At the WC level, Ba2BiSbO4Cl2 (space group Amm2, no. 38) shows a Debye temperature ΘD from the average sound velocity of 233.8 K. According to PBEsol, ordered Ta0.5Nb0.5N (space group P-6m2, no. 187) has a Debye temperature ΘD from the average sound velocity of 651.5 K. At the PET-OMat-S+D3(BJ) (machine-learned potential) level, Mg2SnGeN4 (space group Pc, no. 7) shows a Debye temperature ΘD from the average sound velocity of 536.8 K. According to PET-OMat-S (machine-learned potential), Pb2Si4C5Ge (space group Cm) has a Debye temperature ΘD from the average sound velocity of 504.1 K.